Calculations on orthorhombic MgAl3 (Cmmm) (under biaxial strain of -3% in the (001) plane) with DFT-r2SCAN yield a mean atomic volume of 16.7 Å³ per atom.